amorphous HfO₂ surface bearing 6.7 OH groups per nm², reaction O-[C3H9Si]* + ZrCl4 → O-ZrCl3* + [C3H9Si]Cl at a full inhibitor layer of (dimethylamino)trimethylsilane (bound by SiMe3(NMe2) + H* → SiC3H9* + C2H7N; 2.5 per nm²), less one molecule per cell,, 1.19 nm² supercell; r2SCAN+rVV10 (remark: one patch of a glass that a learned potential made); reacting Si-Cl distance at the transition state 2.33 angstrom; reacting Zr-O distance at the transition state 1.99 angstrom; reacting Si-O distance at the transition state 2.30 angstrom; reacting Zr-Cl distance at the transition state 2.60 angstrom
clean W(110), reaction Hf(NO3)4 → HfN4O12* (with its ring open) at a full inhibitor layer of aniline (bound by aniline → C6H6N* + ½ H2; 2.7 per nm²), less one molecule per cell,, surface cell area 1.48 nm², p = 10 Pa; transition-state theory on optB88-vdW//r2SCAN+rVV10 (remark: not checked against measurements; an upper limit; other bonds change too; with estimated vibrations); common logarithm of the net per-site reaction rate in s⁻¹ at 150 °C, competition from other reactions ignored 4.1; common logarithm of the net per-site reaction rate in s⁻¹ at 250 °C, competition from other reactions ignored 4.0; common logarithm of the net per-site reaction rate in s⁻¹ at 350 °C, competition from other reactions ignored 4.0
methylated amorphous SiO2 (a model of SiOCH), with 2.8 Si-CH3 and 1.4 OH per nm², reaction O-H* + NiCp2 → O-Ni(C5H5)* + CpH (NiCp2 = bis(cyclopentadienyl)nickel), 1.45 nm² cell, gas at 10 Pa; transition-state theory on r2SCAN+rVV10 (remark: this method missed its lab check on sticking probabilities; one patch of a glass that a learned potential made; the slab may have a lower form); Arrhenius activation energy Ea with the adsorbed state as initial state, T = 250 °C 0.75 eV; log₁₀ of the Arrhenius prefactor for the surface reaction starting from the adsorbed state, in s⁻¹, at 250 °C 11.9; log10 of the forward rate constant from the adsorbed state (s⁻¹) at 250 °C 4.7; log10 of the rate constant of the reverse reaction in s⁻¹ at 250 °C 9.3; log10 of the reaction probability per surface collision at 250 °C -6.7
Ru(0001) with 1 ML of H in fcc hollow sites, reaction HfCp(NMe2)3 → Hf(C5H5)(NMe2)2* + NMe2* (HfCp(NMe2)3 = (cyclopentadienyl)tris(dimethylamido)hafnium), surface cell area 1.01 nm², p = 10 Pa; transition-state theory on optB88-vdW//r2SCAN+rVV10 (remark: r2SCAN+rVV10 missed its lab check on sticking probabilities; a lower, reacted state exists; an approximate top, which may be no true saddle; another reaction may be faster; crowded by its periodic images; the product can fall back, so it assumes a further step that takes 1 s; with estimated vibrations); common logarithm of the net per-site reaction rate in s⁻¹ at 250 °C, competition from other reactions ignored -16.4; common logarithm of the net per-site reaction rate in s⁻¹ at 350 °C, competition from other reactions ignored -16.6; common logarithm of the net per-site reaction rate in s⁻¹ at 450 °C, competition from other reactions ignored -16.7
bare TiN(100), reaction [CH3O3S]* + Mo(CO)6 → [CH3O3S]Mo(CO)5* + CO at a full inhibitor layer of methanesulfonic acid (bound by MeSO3H → CH3SO3* + ½ H2; 5.6 per nm²), 1.78 nm² cell, gas at 10 Pa; transition-state theory on r2SCAN+rVV10 (remark: not checked against measurements; with estimated vibrations); common logarithm of the net per-site reaction rate in s⁻¹ at 150 °C, competition from other reactions ignored -15.4; common logarithm of the net per-site reaction rate in s⁻¹ at 250 °C, competition from other reactions ignored -12.9; common logarithm of the net per-site reaction rate in s⁻¹ at 350 °C, competition from other reactions ignored -11.1
amorphous WO3 with 4.1 OH per nm² (a model of tungsten's native oxide), carrying the product of O-H* + Mo(NtBu)2(NMe2)2 → O-Mo(NtBu)2(NMe2)* + HNMe2, reaction Mo(NtBu)2(NMe2)* + H2 → MoH(NtBu)2* + HNMe2, 1.46 nm² supercell; rev-vdW-DF2//r2SCAN+rVV10 (remark: not checked against measurements; one patch of a glass that a learned potential made; the precursor's own reaction is doubtful); activation barrier relative to the adsorbed state 1.36 eV; transition-state energy relative to the separated reactants 1.26 eV; reaction energy from the separated reactants to the adsorbed products -0.07 eV; reaction energy to the fully separated products, referenced to the separated reactants 0.56 eV; desorption energy of the gaseous by-product 0.63 eV
H-passivated Ge(100)-2×1 with each dimer atom bonded to one H, reaction Ge-H* + B2H6 → Ge-B2H5* + H2, 1.28 nm² supercell; r2SCAN+rVV10 (remark: not checked against measurements; other bonds change too); reaction energy from the separated reactants to the adsorbed products -0.11 eV; reaction energy to the fully separated products, referenced to the separated reactants -0.06 eV; desorption energy of the gaseous by-product 0.04 eV
disordered RuO2 layer on Ru(0001), with 3.8 OH per nm² (a model of ruthenium's native oxide), carrying the product of O-H* + MoO2Br2 → O-MoO2Br* + HBr, reaction MoO2Br* + H2 → MoHO2* + HBr, 1.57 nm² supercell; rev-vdW-DF2//r2SCAN+rVV10 (remark: not checked against measurements; its electronic state is in doubt; one patch of a glass that a learned potential made); activation barrier relative to the adsorbed state 1.37 eV; transition-state energy relative to the separated reactants 1.27 eV; reaction energy from the separated reactants to the adsorbed products 1.02 eV; reaction energy to the fully separated products, referenced to the separated reactants 1.33 eV; desorption energy of the gaseous by-product 0.31 eV